Simulation summary

CrV$_{3}$B$_{8}$ in No. 191 by DFT (PBEsol) -> formation energy from the elements -0.70 eV atom⁻¹
ZnPdBaAs$_{2}$ in No. 119 by DFT (PBEsol) -> ρλ along the c-axis 23.71 10⁻¹⁶ Ω m²